DFT results

Compound	Space group	Case	Functional	Remark	Result
tetragonal Pd₅Ag₂As	I4/mmm	-	PET-MAD-S 1.6 (machine-learned potential)	doubtful: it relaxed to a cell whose proportions differ from the given one's by over 8%; without LO-TO splitting	highest Γ-point phonon frequency 210 cm-1
tetragonal ordered Hg₀.₈Zn₀.₂Se₀.₂Te₀.₈	I4̄m2	-	PBEsol	without LO-TO splitting	highest Γ-point phonon frequency 176 cm-1
orthorhombic Ti₃Ir₂NiIn₂Si	Amm2	-	r2SCAN	-	formation energy -0.67 eV per atom
zinc blende HgS	-	-1.2% uniaxial strain along [111]	PET-OMat-S+D3(BJ) (machine-learned potential)	-	energy difference ΔE with respect to the unstrained lattice 0.720 meV per atom; uniaxial stress (tension positive) -0.759 GPa